Task: estimate the ωB97M-V/SMD//B3LYP-D4 with no outer waters result for aqueous [Ga(C3H2O4)3]³⁻ (octahedral, singlet, ligand bound by 6 carboxyl O; ligand, in any protonation state: malonate).
Answer: Wiberg bond index between Ga and the carboxyl O of the ligand 0.42